DFT results

| Crystal | Symmetry | System | Theory | CO adsorption energy (BEEF-vdW) [eV] |
|---|---|---|---|---|
| Sc2Zr3Ge4 | P21/c | (100) surface | BEEF-vdW, on RPBE's structures | -1.59 |
| Rh3Ca2As3 | Immm, no. 71 | (001) facet | BEEF-vdW, on RPBE's structures | -0.81 |
| Nb5Ba2O9 | P4/mmm, no. 123 | (001) facet | BEEF-vdW, on RPBE's structures | -0.87 |
| HfZr2C2 | C2/c | (10-1) surface, slab: large | BEEF-vdW, on RPBE's structures | -3.65 |